Computed values

According to PBEsol+DMFT, the (0001) surface of rhombohedral Rh (metallic rhodium) (R-3m, no. 166) (4.4 Å thick film) has a maximum long-time d-shell magnetic moment in the paramagnetic phase of 0.219 μ_B, a largest instantaneous d-electron local moment of 1.345 μ_B and a quasiparticle mass enhancement of 1.327.